Relaxed structures from a DFT study of Si substituting for Al at the coincidence interface of Al-terminated θ-CuAl2(001) with N-terminated WC-type TaN(0001)

They can include metastable forms and reference structures, such as a clean host or a free molecule. Learned potentials proposed many of the starting structures, and made any amorphous part.

A periodic cell (Al69Cu35N60SiTa45), relaxed in r2SCAN with the first 48 atoms held:
210
Lattice="6.0007 6.0007 0 -12.0015 6.0007 0 1.5852 -1.3009 23.6396" pbc="T T T"
Al -7.888 7.92 0.048
Al -6.101 5.564 0.121
Cu -2.649 1.955 0.207
Cu -4.348 3.861 0.344
Cu -5.014 10.534 0.313
Cu 1.982 3.506 0.373
Ta 2.414 3.296 19.545
Ta -8.792 6.501 19.523
Ta 0.441 1.294 19.583
Ta -2.379 2.1 19.61
Ta -5.167 2.895 19.628
Ta -8.007 3.704 19.608
Ta -0.363 4.107 19.622
Ta 4.445 5.267 19.611
Ta -6.003 5.741 19.588
Ta 1.62 6.073 19.624
Ta -3.972 7.672 19.572
Ta -6.811 8.509 19.629
Ta -4.737 10.483 19.587
Ta -3.17 4.881 19.679
Ta -1.151 6.881 19.659
N 3.539 2.09 20.931
N -4.884 4.519 20.934
N -5.588 7.357 20.91
N 1.65 0.088 20.95
N -1.157 0.886 21.026
N -3.944 1.644 20.988
N 0.851 2.896 20.973
N -1.916 3.66 20.967
N 5.71 4.121 21.015
N 2.834 4.846 21.013
N -7.643 5.353 20.952
N 0.045 5.705 20.963
N -2.757 6.54 20.968
N -3.585 9.213 20.992
N -0.752 8.518 21.182
Al 0.135 -0.305 21.998
Al -0.708 2.571 22.012
Al -6.489 4.3 21.966
Al 3.184 6.413 22.008
Al -2.411 8.03 22.04
Al -5.239 8.851 21.987
Al 2.431 3.262 22.124
Cu -4.394 6.072 22.137
Al -8.789 6.513 22.086
Al 0.871 7.958 22.419
Cu -2.256 4.601 22.759
Al 0.235 5.35 22.809
Cu -0.266 2.598 0.234
Cu 0.566 7.7 0.601
Cu 4.333 4.389 0.694
Cu -1.97 4.68 0.672
Cu -8.521 5.153 0.706
Cu -5.395 7.983 0.738
Al -10.369 6.822 1.018
Al 2.281 5.921 1.387
Al -3.923 6.035 1.711
Al -3.278 8.925 1.668
Al -1.076 0.698 1.766
Al -1.308 6.923 2.041
Al -5.986 3.792 2.223
Al 0.144 4.243 2.152
Al -3.114 2.723 2.329
Al -7.186 6.729 2.305
Al -8.918 8.723 2.417
Al -5.981 9.882 2.42
Cu 0.791 1.893 3.051
Cu -8.134 4.617 3.134
Cu -2.146 4.832 3.133
Cu 0.822 7.578 3.134
Cu 3.893 4.85 3.176
Cu -5.101 7.695 3.182
Al -9.274 6.718 4.286
Al -1.192 2.71 4.359
Al 5.87 5.78 4.437
Al -3.115 6.797 4.401
Al 2.872 6.754 4.388
Al -4.184 9.794 4.409
Al -4.275 3.795 4.456
Al -6.116 5.659 4.495
Al -0.121 5.697 4.545
Al -7.278 8.63 4.533
Al -1.205 8.662 4.471
Al 1.741 3.811 4.558
Cu -2.187 4.746 5.53
Cu -8.223 4.785 5.538
Cu 0.769 1.734 5.643
Cu 3.839 4.74 5.618
Cu 0.828 7.716 5.65
Cu -5.156 7.774 5.562
Al -3.059 2.688 6.571
Al -4.232 5.697 6.686
Al -10.232 5.805 6.737
Al -0.173 3.689 6.806
Al -6.222 3.802 6.757
Al 1.884 5.588 6.829
Al -7.211 6.839 6.777
Al -1.261 6.751 6.81
Al -3.143 8.76 6.758
Al -6.24 9.771 6.795
Al -1.234 0.653 6.926
Al 2.787 2.726 6.864
Cu -2.128 4.682 7.994
Cu -8.268 4.793 7.984
Cu -5.109 7.815 7.992
Al 0.94 7.703 8.186
Cu -4.373 3.988 8.617
Al 0.557 1.581 8.869
Al -2.32 2.26 9.031
Al -8.809 6.904 9.03
Al -4.97 10.594 8.957
Si 4.243 5.156 9.135
Al -6.131 5.73 9.073
Al -3.363 6.466 9.091
Cu -6.746 3.185 9.202
Cu -7.001 8.768 9.174
Cu 2.438 3.336 9.28
Cu -0.186 3.989 9.303
Cu 1.862 5.837 9.315
Cu -0.908 6.563 9.319
Cu -3.234 8.93 9.288
Al -9.176 4.882 11.162
Al 5.988 5.744 11.183
Al -7.175 6.916 11.229
Al 0.526 7.239 11.235
Al -2.223 7.973 11.21
Al -5.151 8.907 11.168
Al 2.012 1.71 11.266
Al -0.821 2.557 11.277
Al 4.016 3.686 11.272
Al -6.303 4.099 11.336
Al 1.251 4.479 11.27
Al -1.517 5.21 11.263
Al 3.183 6.569 11.262
Al -4.383 6.023 11.365
N -1.171 0.9 12.301
N -7.594 5.285 12.295
N -10.377 6.09 12.306
N -5.56 7.32 12.287
N -8.363 8.083 12.338
N -0.74 8.467 12.346
N -3.564 9.293 12.332
N -6.361 10.105 12.296
N 0.844 2.878 12.358
N -1.906 3.713 12.4
N -4.823 4.539 12.414
N 2.854 4.879 12.358
N 0.056 5.677 12.386
N -2.743 6.477 12.353
N 2.015 7.632 12.394
Ta 0.426 1.291 13.799
Ta -2.386 2.112 13.77
Ta -5.149 2.89 13.779
Ta 2.44 3.287 13.813
Ta -0.357 4.09 13.829
Ta -3.165 4.875 13.784
Ta 4.434 5.3 13.797
Ta -5.981 5.703 13.808
Ta 1.64 6.083 13.826
Ta -8.775 6.487 13.786
Ta -1.158 6.885 13.824
Ta -3.962 7.7 13.793
Ta -6.761 8.5 13.788
Ta -1.974 9.688 13.791
Ta -4.77 10.496 13.778
N 1.625 0.09 15.222
N -1.177 0.899 15.233
N -3.971 1.698 15.242
N 3.635 2.092 15.225
N 0.83 2.888 15.244
N -1.975 3.696 15.244
N 5.632 4.097 15.226
N -4.773 4.497 15.235
N 2.84 4.894 15.245
N -7.579 5.288 15.23
N -2.771 6.49 15.245
N -5.569 7.303 15.232
N -0.766 8.496 15.243
N -3.57 9.295 15.227
N 0.027 5.699 15.267
Ta 0.425 1.29 16.687
Ta -2.372 2.094 16.702
Ta -5.171 2.894 16.709
Ta 2.432 3.293 16.687
Ta -7.965 3.685 16.695
Ta -0.373 4.094 16.714
Ta -3.171 4.891 16.717
Ta 4.435 5.294 16.697
Ta -5.969 5.692 16.694
Ta 1.632 6.096 16.714
Ta -8.771 6.489 16.671
Ta -1.168 6.893 16.722
Ta -3.966 7.686 16.692
Ta -6.768 8.495 16.691
Ta -4.769 10.489 16.685
N 1.616 0.093 18.1
N -1.175 0.892 18.123
N -3.976 1.701 18.145
N 3.626 2.1 18.097
N 0.822 2.89 18.112
N 5.63 4.094 18.127
N 2.837 4.899 18.125
N -7.578 5.294 18.11
N 0.026 5.701 18.15
N -5.588 7.308 18.111
N -0.771 8.499 18.148
N -3.57 9.291 18.115
N -1.981 3.697 18.151
N -4.776 4.497 18.15
N -2.764 6.478 18.151

A periodic cell (Al69Cu35N60SiTa45), relaxed in r2SCAN with the first 48 atoms held:
210
Lattice="6.0007 6.0007 0 -12.0015 6.0007 0 1.5852 -1.3009 23.6396" pbc="T T T"
Al -7.888 7.92 0.048
Al -6.101 5.564 0.121
Cu -2.649 1.955 0.207
Cu -4.348 3.861 0.344
Cu -5.014 10.534 0.313
Cu 1.982 3.506 0.373
Ta 2.414 3.296 19.545
Ta -8.792 6.501 19.523
Ta 0.441 1.294 19.583
Ta -2.379 2.1 19.61
Ta -5.167 2.895 19.628
Ta -8.007 3.704 19.608
Ta -0.363 4.107 19.622
Ta 4.445 5.267 19.611
Ta -6.003 5.741 19.588
Ta 1.62 6.073 19.624
Ta -3.972 7.672 19.572
Ta -6.811 8.509 19.629
Ta -4.737 10.483 19.587
Ta -3.17 4.881 19.679
Ta -1.151 6.881 19.659
N 3.539 2.09 20.931
N -4.884 4.519 20.934
N -5.588 7.357 20.91
N 1.65 0.088 20.95
N -1.157 0.886 21.026
N -3.944 1.644 20.988
N 0.851 2.896 20.973
N -1.916 3.66 20.967
N 5.71 4.121 21.015
N 2.834 4.846 21.013
N -7.643 5.353 20.952
N 0.045 5.705 20.963
N -2.757 6.54 20.968
N -3.585 9.213 20.992
N -0.752 8.518 21.182
Al 0.135 -0.305 21.998
Al -0.708 2.571 22.012
Al -6.489 4.3 21.966
Al 3.184 6.413 22.008
Al -2.411 8.03 22.04
Al -5.239 8.851 21.987
Al 2.431 3.262 22.124
Cu -4.394 6.072 22.137
Al -8.789 6.513 22.086
Al 0.871 7.958 22.419
Cu -2.256 4.601 22.759
Al 0.235 5.35 22.809
Cu -0.268 2.6 0.236
Cu 0.582 7.705 0.607
Cu 4.339 4.405 0.701
Cu -1.966 4.693 0.667
Cu -8.515 5.182 0.716
Cu -5.378 7.998 0.736
Al -10.372 6.832 1.037
Al 2.29 5.924 1.408
Al -3.91 6.052 1.708
Al -3.264 8.962 1.691
Al -1.07 0.73 1.798
Al -1.288 6.963 2.049
Al 0.159 4.27 2.139
Al -5.976 3.824 2.23
Al -3.08 2.768 2.324
Al -7.156 6.759 2.306
Al -8.896 8.767 2.417
Al -5.961 9.922 2.431
Cu 0.819 1.936 3.067
Cu -2.118 4.879 3.127
Cu 0.848 7.637 3.145
Cu -8.108 4.664 3.155
Cu 3.921 4.885 3.206
Cu -5.073 7.733 3.185
Al -9.224 6.767 4.294
Al -1.153 2.772 4.376
Al -4.248 3.847 4.442
Al 5.926 5.821 4.43
Al -3.082 6.847 4.401
Al 2.902 6.807 4.399
Al -4.141 9.832 4.409
Al -6.095 5.711 4.514
Al -0.096 5.743 4.54
Al -7.258 8.689 4.542
Al -1.183 8.717 4.489
Al 1.8 3.885 4.567
Cu -2.157 4.803 5.526
Cu 0.847 1.793 5.64
Cu -8.197 4.847 5.573
Cu -5.125 7.819 5.563
Cu 3.895 4.827 5.677
Cu 0.847 7.763 5.658
Al -3.083 2.795 6.58
Al -4.206 5.73 6.685
Al -10.223 5.835 6.748
Al -1.189 0.866 6.784
Al -0.12 3.741 6.817
Al -6.206 3.86 6.775
Al 1.901 5.662 6.83
Al -1.252 6.808 6.808
Al -7.197 6.9 6.817
Al -3.136 8.836 6.786
Al -6.207 9.78 6.787
Al 2.842 2.811 6.897
Cu -2.095 4.716 7.994
Cu -8.274 4.882 8.029
Cu -5.085 7.832 7.998
Al 0.948 7.756 8.206
Cu -4.348 4.025 8.652
Al 0.52 1.463 8.918
Al 4.145 5.128 8.86
Al -2.299 2.222 9.001
Al -5.018 10.548 8.963
Al -6.105 5.767 9.082
Al -3.339 6.492 9.098
Si -8.881 6.854 9.141
Cu -7.089 8.617 9.135
Cu -6.761 3.227 9.185
Cu 2.376 3.251 9.3
Cu -0.204 3.924 9.314
Cu 1.754 5.819 9.313
Cu -0.892 6.574 9.319
Cu -3.231 8.965 9.306
Al 4.006 3.69 11.23
Al -9.188 4.856 11.166
Al 5.971 5.742 11.184
Al 3.167 6.543 11.247
Al -7.176 6.909 11.226
Al 0.517 7.225 11.247
Al -2.223 7.961 11.209
Al -5.163 8.895 11.169
Al 1.991 1.706 11.279
Al -0.827 2.541 11.284
Al -6.307 4.098 11.328
Al 1.242 4.458 11.271
Al -1.516 5.192 11.254
Al -4.385 6.016 11.361
N -1.185 0.891 12.309
N -7.605 5.281 12.282
N -10.382 6.076 12.293
N -5.563 7.315 12.288
N -8.369 8.074 12.32
N -0.744 8.462 12.341
N -3.572 9.282 12.337
N -6.372 10.094 12.289
N 0.833 2.87 12.371
N -1.913 3.704 12.402
N -4.828 4.534 12.411
N 2.846 4.868 12.354
N 0.048 5.664 12.389
N -2.748 6.468 12.352
N 2.011 7.621 12.389
Ta 0.418 1.283 13.801
Ta -2.393 2.103 13.77
Ta -5.154 2.884 13.777
Ta 2.435 3.279 13.81
Ta -0.364 4.082 13.832
Ta -3.171 4.868 13.782
Ta 4.427 5.291 13.795
Ta -5.987 5.698 13.804
Ta 1.634 6.075 13.825
Ta -8.78 6.48 13.78
Ta -1.164 6.878 13.823
Ta -3.966 7.693 13.793
Ta -6.77 8.493 13.783
Ta -1.979 9.681 13.789
Ta -4.777 10.488 13.775
N 1.621 0.084 15.22
N -1.183 0.892 15.234
N -3.977 1.692 15.24
N 3.63 2.086 15.221
N 0.826 2.881 15.244
N -1.98 3.69 15.244
N 5.628 4.09 15.223
N -4.778 4.492 15.233
N 2.835 4.888 15.243
N -7.584 5.284 15.227
N -2.775 6.484 15.245
N -5.573 7.298 15.23
N -0.77 8.491 15.241
N -3.575 9.29 15.226
N 0.023 5.694 15.267
Ta 0.422 1.286 16.687
Ta -2.375 2.09 16.701
Ta -5.174 2.89 16.708
Ta 2.429 3.289 16.686
Ta -7.968 3.682 16.694
Ta -0.376 4.09 16.714
Ta -3.174 4.888 16.716
Ta 4.431 5.29 16.697
Ta -5.972 5.689 16.693
Ta 1.629 6.092 16.713
Ta -8.774 6.485 16.669
Ta -1.17 6.889 16.721
Ta -3.969 7.682 16.692
Ta -6.771 8.491 16.689
Ta -4.772 10.485 16.683
N 1.615 0.091 18.099
N -1.177 0.889 18.123
N -3.978 1.699 18.145
N 3.624 2.098 18.096
N 0.82 2.888 18.112
N 5.629 4.092 18.126
N -4.778 4.496 18.15
N 2.835 4.897 18.124
N -7.58 5.292 18.109
N 0.024 5.699 18.149
N -5.589 7.306 18.11
N -0.773 8.498 18.147
N -3.571 9.289 18.114
N -1.983 3.695 18.151
N -2.766 6.476 18.151

A periodic cell (Al69Cu35N60SiTa45), relaxed in r2SCAN with the first 48 atoms held:
210
Lattice="6.0007 6.0007 0 -12.0015 6.0007 0 1.5852 -1.3009 23.6396" pbc="T T T"
Al -7.888 7.92 0.048
Al -6.101 5.564 0.121
Cu -2.649 1.955 0.207
Cu -4.348 3.861 0.344
Cu -5.014 10.534 0.313
Cu 1.982 3.506 0.373
Ta 2.414 3.296 19.545
Ta -8.792 6.501 19.523
Ta 0.441 1.294 19.583
Ta -2.379 2.1 19.61
Ta -5.167 2.895 19.628
Ta -8.007 3.704 19.608
Ta -0.363 4.107 19.622
Ta 4.445 5.267 19.611
Ta -6.003 5.741 19.588
Ta 1.62 6.073 19.624
Ta -3.972 7.672 19.572
Ta -6.811 8.509 19.629
Ta -4.737 10.483 19.587
Ta -3.17 4.881 19.679
Ta -1.151 6.881 19.659
N 3.539 2.09 20.931
N -4.884 4.519 20.934
N -5.588 7.357 20.91
N 1.65 0.088 20.95
N -1.157 0.886 21.026
N -3.944 1.644 20.988
N 0.851 2.896 20.973
N -1.916 3.66 20.967
N 5.71 4.121 21.015
N 2.834 4.846 21.013
N -7.643 5.353 20.952
N 0.045 5.705 20.963
N -2.757 6.54 20.968
N -3.585 9.213 20.992
N -0.752 8.518 21.182
Al 0.135 -0.305 21.998
Al -0.708 2.571 22.012
Al -6.489 4.3 21.966
Al 3.184 6.413 22.008
Al -2.411 8.03 22.04
Al -5.239 8.851 21.987
Al 2.431 3.262 22.124
Cu -4.394 6.072 22.137
Al -8.789 6.513 22.086
Al 0.871 7.958 22.419
Cu -2.256 4.601 22.759
Al 0.235 5.35 22.809
Cu -0.271 2.601 0.236
Cu 0.599 7.692 0.611
Cu 4.342 4.398 0.707
Cu -1.955 4.688 0.672
Cu -8.524 5.196 0.708
Cu -5.383 7.988 0.738
Al -10.379 6.838 1.032
Al 2.306 5.913 1.413
Al -3.892 6.047 1.702
Al -3.258 8.952 1.652
Al -1.067 0.718 1.8
Al 0.176 4.262 2.149
Al -1.276 6.961 2.055
Al -5.933 3.801 2.235
Al -3.069 2.763 2.327
Al -7.159 6.76 2.309
Al -8.902 8.764 2.425
Al -5.96 9.898 2.431
Cu 0.819 1.917 3.081
Cu -8.08 4.632 3.117
Cu -2.097 4.869 3.139
Cu 3.935 4.869 3.226
Cu 0.872 7.607 3.153
Cu -5.059 7.711 3.178
Al -9.22 6.735 4.283
Al -1.15 2.755 4.388
Al 5.941 5.799 4.45
Al -3.071 6.833 4.409
Al 2.928 6.795 4.404
Al -4.121 9.807 4.388
Al -4.227 3.831 4.454
Al -6.075 5.685 4.494
Al -1.153 8.69 4.48
Al 1.826 3.866 4.593
Al -0.067 5.728 4.554
Al -7.256 8.679 4.56
Cu -8.17 4.804 5.526
Cu -2.136 4.791 5.538
Cu -5.124 7.798 5.557
Cu 0.846 1.783 5.652
Cu 3.921 4.816 5.715
Cu 0.881 7.747 5.68
Al -3.072 2.795 6.608
Al -4.193 5.715 6.695
Al -10.181 5.81 6.72
Al -1.174 0.868 6.842
Al -6.164 3.82 6.773
Al -0.081 3.76 6.815
Al 1.929 5.661 6.837
Al -7.176 6.85 6.78
Al -1.215 6.81 6.821
Al -3.124 8.796 6.751
Al -6.149 9.78 6.791
Al 2.868 2.767 6.908
Cu -2.077 4.741 7.991
Cu -8.218 4.797 7.964
Cu -5.07 7.808 7.989
Al 1.013 7.73 8.261
Cu -4.302 4.011 8.706
Al 4.126 5.125 8.844
Al 0.493 1.461 8.918
Si -2.223 2.445 8.971
Al -8.826 6.867 9.035
Al -4.942 10.594 8.959
Al -6.108 5.739 9.079
Al -3.342 6.487 9.111
Cu -6.714 3.198 9.196
Cu -6.998 8.718 9.159
Cu 2.36 3.235 9.296
Cu -0.223 3.926 9.323
Cu 1.695 5.719 9.299
Cu -0.897 6.591 9.324
Cu -3.195 8.948 9.282
Al 4.001 3.679 11.229
Al -9.176 4.877 11.168
Al 5.972 5.739 11.181
Al 3.147 6.531 11.205
Al -7.177 6.907 11.229
Al 0.505 7.233 11.246
Al -2.237 7.976 11.221
Al -5.163 8.903 11.16
Al 2.011 1.7 11.278
Al -0.823 2.554 11.284
Al -6.307 4.098 11.336
Al 1.238 4.449 11.286
Al -1.525 5.21 11.26
Al -4.388 6.016 11.365
N -1.2 0.902 12.273
N 2.845 4.866 12.349
N -7.597 5.279 12.301
N -10.386 6.083 12.303
N -5.564 7.316 12.288
N -8.367 8.078 12.336
N -0.747 8.464 12.346
N -3.57 9.286 12.328
N -6.374 10.1 12.287
N 0.836 2.868 12.368
N -1.915 3.708 12.393
N -4.828 4.535 12.417
N 0.045 5.667 12.387
N -2.749 6.473 12.357
N 2.012 7.619 12.369
Ta 0.415 1.286 13.796
Ta -2.397 2.104 13.759
Ta -5.154 2.885 13.776
Ta 2.435 3.28 13.813
Ta -0.366 4.084 13.83
Ta -3.172 4.869 13.784
Ta 4.423 5.296 13.786
Ta -5.986 5.699 13.809
Ta 1.634 6.077 13.818
Ta -8.78 6.482 13.786
Ta -1.164 6.88 13.826
Ta -3.968 7.696 13.793
Ta -6.769 8.497 13.784
Ta -1.979 9.683 13.792
Ta -4.778 10.492 13.774
N 1.619 0.086 15.219
N -1.185 0.895 15.228
N -3.976 1.693 15.235
N 3.631 2.089 15.223
N 0.824 2.882 15.242
N -1.981 3.691 15.241
N 5.626 4.094 15.222
N -4.778 4.493 15.235
N 2.835 4.89 15.24
N -7.584 5.285 15.23
N -2.775 6.486 15.246
N -5.573 7.301 15.231
N -0.77 8.492 15.242
N -3.576 9.292 15.226
N 0.023 5.695 15.265
Ta 0.421 1.287 16.685
Ta -2.376 2.091 16.698
Ta -5.174 2.891 16.708
Ta 2.428 3.291 16.685
Ta -7.968 3.683 16.695
Ta -0.377 4.09 16.713
Ta -3.174 4.888 16.716
Ta 4.431 5.292 16.694
Ta -5.972 5.69 16.694
Ta 1.628 6.093 16.711
Ta -8.775 6.486 16.671
Ta -1.171 6.89 16.722
Ta -3.969 7.684 16.692
Ta -6.771 8.493 16.689
Ta -4.773 10.486 16.683
N 1.614 0.092 18.099
N -1.177 0.89 18.122
N -3.978 1.699 18.143
N 3.623 2.099 18.096
N 0.82 2.888 18.111
N 5.628 4.093 18.125
N -4.778 4.496 18.15
N 2.835 4.898 18.123
N -7.58 5.292 18.11
N 0.025 5.699 18.149
N -5.59 7.307 18.111
N -0.772 8.498 18.147
N -3.571 9.29 18.114
N -1.983 3.695 18.15
N -2.766 6.477 18.151

A periodic cell (Al69Cu35N60SiTa45), relaxed in r2SCAN with the first 48 atoms held:
210
Lattice="6.0007 6.0007 0 -12.0015 6.0007 0 1.5852 -1.3009 23.6396" pbc="T T T"
Al -7.888 7.92 0.048
Al -6.101 5.564 0.121
Cu -2.649 1.955 0.207
Cu -4.348 3.861 0.344
Cu -5.014 10.534 0.313
Cu 1.982 3.506 0.373
Ta 2.414 3.296 19.545
Ta -8.792 6.501 19.523
Ta 0.441 1.294 19.583
Ta -2.379 2.1 19.61
Ta -5.167 2.895 19.628
Ta -8.007 3.704 19.608
Ta -0.363 4.107 19.622
Ta 4.445 5.267 19.611
Ta -6.003 5.741 19.588
Ta 1.62 6.073 19.624
Ta -3.972 7.672 19.572
Ta -6.811 8.509 19.629
Ta -4.737 10.483 19.587
Ta -3.17 4.881 19.679
Ta -1.151 6.881 19.659
N 3.539 2.09 20.931
N -4.884 4.519 20.934
N -5.588 7.357 20.91
N 1.65 0.088 20.95
N -1.157 0.886 21.026
N -3.944 1.644 20.988
N 0.851 2.896 20.973
N -1.916 3.66 20.967
N 5.71 4.121 21.015
N 2.834 4.846 21.013
N -7.643 5.353 20.952
N 0.045 5.705 20.963
N -2.757 6.54 20.968
N -3.585 9.213 20.992
N -0.752 8.518 21.182
Al 0.135 -0.305 21.998
Al -0.708 2.571 22.012
Al -6.489 4.3 21.966
Al 3.184 6.413 22.008
Al -2.411 8.03 22.04
Al -5.239 8.851 21.987
Al 2.431 3.262 22.124
Cu -4.394 6.072 22.137
Al -8.789 6.513 22.086
Al 0.871 7.958 22.419
Cu -2.256 4.601 22.759
Al 0.235 5.35 22.809
Cu -0.269 2.598 0.237
Cu 0.587 7.697 0.609
Cu 4.337 4.402 0.701
Cu -1.962 4.686 0.669
Cu -8.523 5.179 0.703
Cu -5.389 7.987 0.737
Al -10.376 6.831 1.029
Al 2.295 5.917 1.407
Al -3.904 6.047 1.702
Al -3.266 8.941 1.653
Al -1.075 0.721 1.804
Al -1.288 6.948 2.05
Al 0.161 4.262 2.146
Al -5.953 3.795 2.23
Al -3.09 2.749 2.326
Al -7.169 6.747 2.303
Al -8.903 8.756 2.42
Al -5.974 9.895 2.425
Cu 0.812 1.919 3.064
Cu -8.101 4.625 3.118
Cu -2.121 4.859 3.131
Cu 3.917 4.867 3.218
Cu 0.852 7.593 3.151
Cu -5.079 7.709 3.177
Al -9.236 6.729 4.267
Al -1.162 2.751 4.372
Al -4.247 3.817 4.448
Al 5.919 5.793 4.439
Al -3.091 6.822 4.403
Al 2.901 6.781 4.417
Al -4.144 9.805 4.387
Al -6.093 5.679 4.492
Al -1.177 8.677 4.474
Al 1.8 3.858 4.588
Al -0.091 5.709 4.553
Al -7.274 8.677 4.559
Cu -8.192 4.804 5.525
Cu -2.158 4.781 5.534
Cu 0.835 1.774 5.628
Cu -5.145 7.796 5.553
Cu 3.888 4.8 5.708
Cu 0.851 7.728 5.67
Al -3.092 2.782 6.591
Al -4.214 5.709 6.68
Al -10.195 5.822 6.719
Al -3.141 8.792 6.744
Al -1.201 0.866 6.771
Al -0.137 3.71 6.832
Al -6.198 3.821 6.757
Al -1.248 6.784 6.809
Al -7.206 6.859 6.774
Al -6.171 9.788 6.794
Al 2.829 2.77 6.916
Al 1.893 5.613 6.875
Cu -2.098 4.708 8.009
Cu -8.248 4.801 7.967
Cu -5.088 7.807 7.978
Al 0.95 7.727 8.217
Cu -4.355 4.008 8.642
Al 0.495 1.482 8.899
Al 4.176 5.163 8.86
Al -2.294 2.24 9.011
Al -8.832 6.887 9.027
Al -4.935 10.592 8.956
Al -6.128 5.748 9.074
Al -3.37 6.466 9.099
Cu -6.739 3.217 9.195
Cu -7.001 8.72 9.162
Cu 2.365 3.29 9.319
Cu -0.926 6.597 9.315
Cu -3.209 8.928 9.276
Cu -0.196 3.962 9.35
Cu 1.738 5.801 9.366
Al 4.012 3.682 11.223
Si 1.257 4.454 11.243
Al -9.173 4.875 11.16
Al -1.519 5.199 11.244
Al 5.982 5.742 11.18
Al 3.175 6.565 11.236
Al -7.177 6.913 11.227
Al 0.519 7.231 11.231
Al -2.224 7.967 11.206
Al -5.16 8.904 11.159
Al 2.016 1.703 11.265
Al -0.834 2.545 11.277
Al -6.306 4.098 11.334
Al -4.387 6.02 11.365
N -1.18 0.895 12.309
N 0.855 2.931 12.326
N 2.793 4.856 12.317
N -7.597 5.282 12.299
N 0.098 5.62 12.35
N -10.386 6.094 12.306
N -5.562 7.319 12.289
N -8.368 8.085 12.333
N -0.74 8.455 12.342
N -3.57 9.29 12.328
N -6.378 10.107 12.293
N -1.903 3.709 12.399
N -4.825 4.535 12.414
N -2.737 6.47 12.352
N 2.012 7.618 12.387
Ta 0.42 1.29 13.798
Ta -2.389 2.104 13.768
Ta -5.152 2.884 13.776
Ta 2.439 3.281 13.818
Ta -0.362 4.085 13.835
Ta -3.166 4.871 13.781
Ta 4.427 5.296 13.792
Ta -5.984 5.7 13.807
Ta 1.637 6.079 13.827
Ta -8.779 6.485 13.784
Ta -1.161 6.88 13.825
Ta -3.964 7.698 13.79
Ta -6.767 8.499 13.784
Ta -1.977 9.684 13.789
Ta -4.777 10.495 13.774
N 1.62 0.089 15.218
N -1.178 0.893 15.228
N -3.974 1.695 15.238
N 3.634 2.089 15.222
N 0.827 2.885 15.244
N -1.979 3.692 15.242
N 5.628 4.097 15.221
N -4.775 4.493 15.232
N 2.836 4.891 15.244
N -7.582 5.286 15.227
N -2.772 6.487 15.242
N -5.571 7.302 15.228
N -0.769 8.491 15.239
N -3.574 9.293 15.223
N 0.026 5.696 15.266
Ta 0.423 1.288 16.687
Ta -2.374 2.092 16.702
Ta -5.172 2.892 16.708
Ta 2.43 3.291 16.688
Ta -7.967 3.684 16.694
Ta -0.375 4.092 16.715
Ta -3.173 4.889 16.716
Ta 4.432 5.292 16.696
Ta -5.97 5.69 16.693
Ta 1.63 6.094 16.714
Ta -8.773 6.487 16.671
Ta -1.169 6.891 16.722
Ta -3.968 7.684 16.691
Ta -6.769 8.493 16.689
Ta -4.771 10.487 16.683
N 1.615 0.092 18.098
N -1.176 0.89 18.121
N -3.977 1.7 18.143
N 3.625 2.099 18.096
N 0.821 2.889 18.111
N -1.982 3.696 18.15
N 5.629 4.093 18.125
N -4.777 4.496 18.149
N 2.837 4.898 18.124
N -7.58 5.293 18.108
N 0.025 5.7 18.149
N -2.765 6.477 18.15
N -5.589 7.307 18.11
N -0.772 8.498 18.146
N -3.571 9.29 18.113
